First-principles data

At the transition-state theory on rev-vdW-DF2//r2SCAN+rVV10 (no better than guessing on published processes) level, the initial uptake of bis(ethylcyclopentadienyl)ruthenium after the inhibitor CF3COOH (100 Pa; a layer with a one-molecule gap in each cell wherever it stays) on bare Ru(0001) surface versus an amorphous Si3N4 surface with 4.3 NH2 per nm² and 4.3 NH per nm² (precursor pressure of 10 Pa) (remark: this method missed its lab check on sticking probabilities; first steps on ideal surfaces, not a film's selectivity; one patch of a glass that a learned potential made; the slab has a lower form; this approach missed its lab check on selectivity; uptake on Si3N4 may be too high) shows a log10[uptake rate on Ru(0001) / uptake rate on Si3N4] at 150 °C of 11.6.